Crystal	Space group	Case	Method	Result
Sc2S2BrI	-	neutral I vacancy in a sheet, 36-atom cell, from the pure elements	r2SCAN+D3(BJ)	defect formation enthalpy ΔH_f 2.9 eV
WPd12Sn3	#123	-	DFT-PBEsol	density of states N(E) averaged over approximately E_F ± 0.4 eV 0.502 states/eV per atom; Voigt–Reuss–Hill shear modulus 74.09 GPa; Young's modulus (Voigt–Reuss–Hill average) 196.9 GPa; elastic constant C11 274.2 GPa; elastic constant C12 156.6 GPa; elastic constant C13 150.3 GPa